Simulation summary

Q: What does r²SCAN+rVV10 give for BaTa16Re6As4 (P4/mmm)?
A: The net spin moment is 0.00 Bohr magnetons per atom.

Q: What does vdW-DF-cx give for SiNF (P-3m1)?
A: The net spin moment is 0.00 Bohr magnetons per atom.

Task: estimate the DFT-r2SCAN result for CuW8N12 (P312) (remark: the magnetic order is undecided).
Answer: net spin moment 0.05 Bohr magnetons per atom

Task: estimate the DFT-r2SCAN result for Lu3Hf2N4 (P-3m1).
Answer: net spin moment 0.00 Bohr magnetons per atom

Task: estimate the r²SCAN+U result for Mn2InSbO6 (P-1).
Answer: net spin moment 0.00 Bohr magnetons per atom

Q: What does DFT-r2SCAN give for Bi2S3 (R-3m)?
A: The net spin moment is 0.00 Bohr magnetons per atom.

Task: estimate the HSEsol result for Li3TaSe4 (I-43m).
Answer: net spin moment 0.00 Bohr magnetons per atom

Q: What does DFT-r2SCAN give for Np2P2H (Ibam)?
A: The net spin moment is 1.40 Bohr magnetons per atom.

Task: estimate the HSE06+D3 result for GaClF2 (P4212).
Answer: net spin moment 0.00 Bohr magnetons per atom

Task: estimate the DFT-r2SCAN result for KNa11BiNb3O16 (C2).
Answer: net spin moment 0.00 Bohr magnetons per atom

Q: What does DFT-r2SCAN give for NaHf4Al3C5Sb2 (P63/mmc)?
A: The net spin moment is 0.00 Bohr magnetons per atom.

Task: estimate the r²SCAN+rVV10 result for RbTi6Cl7 (P3).
Answer: net spin moment 0.00 Bohr magnetons per atom

Task: estimate the r²SCAN+rVV10 result for ScZr2Te2 (I4/mmm) (remark: the magnetic order is undecided).
Answer: net spin moment 0.11 Bohr magnetons per atom

Q: What does DFT-r2SCAN give for Hf4AsN4Te (P2/c)?
A: The net spin moment is 0.00 Bohr magnetons per atom.

Q: What does DFT-r2SCAN give for Heusler Co2FeSi?
A: The net spin moment is 1.50 Bohr magnetons per atom.
Measurements on it find a saturation moment per atom of 1.49 μB.

Q: What does r²SCAN+rVV10 give for Sb3Te2S2 (C2/m)?
A: The net spin moment is 0.00 Bohr magnetons per atom.